formula	system	method	remark	core-level Si 2p binding-energy shift (relative to the mean line inside the 4H-SiC without the defect) [eV]
SiO2/4H-SiC(11-20)	Si atom (bonded to 4 O at 1.61 to 1.62 Å; 3.6 Å from the defect's centre; 3.3 Å into the amorphous SiO2 from the other interface) at interstitial C (charge 0; 4.7 Å into the amorphous SiO2 from the interface) in a stack	r2SCAN ΔSCF on HSE06 geometries	atoms' shifts narrowly missed their lab check; one small model of the interface; the frozen core made Si's shifts 12% too large in test molecules; includes this model's interface dipole	2.55